First-principles data

r2SCAN run on IrGe [Pnma] finished: r2SCAN resistivity of a square wire of width 8 nm at 300 K = 27.5 uOhm cm
r2SCAN run on HfGe [Cmcm] finished: r2SCAN resistivity of a square wire of width 8 nm at 300 K = 43.9 uOhm cm
r2SCAN run on NiAg5Al2 [P4/mmm] finished: r2SCAN resistivity of a square wire of width 8 nm at 300 K = 18.1 uOhm cm
r2SCAN run on Ac3AsSe2 [Immm] finished: r2SCAN resistivity of a square wire of width 8 nm at 300 K = 34.0 uOhm cm
r2SCAN run on LuHf3Be4Ge4 [Fmm2] finished: r2SCAN resistivity of a square wire of width 8 nm at 300 K = 34.7 uOhm cm
r2SCAN run on TaPd4 [I4/m] finished: r2SCAN resistivity of a square wire of width 8 nm at 300 K = 46.1 uOhm cm
r2SCAN run on La2NiIrB2 [P2_1] finished: r2SCAN resistivity of a square wire of width 8 nm at 300 K = 134.0 uOhm cm
r2SCAN run on Ti3VMoC5 [R3m] finished: r2SCAN resistivity of a square wire of width 8 nm at 300 K = 64.6 uOhm cm
r2SCAN run on Zr2CN [P4/mmm] finished: r2SCAN resistivity of a square wire of width 8 nm at 300 K = 20.2 uOhm cm
r2SCAN run on TiAl7 [P4/mmm] finished: r2SCAN resistivity of a square wire of width 8 nm at 300 K = 26.0 uOhm cm
r2SCAN run on Er3MgHg4 [Im-3m] finished: r2SCAN resistivity of a square wire of width 8 nm at 300 K = 54.2 uOhm cm
r2SCAN run on Ti4SiC2O [P6_3/mmc] finished: r2SCAN resistivity of a square wire of width 8 nm at 300 K = 81.8 uOhm cm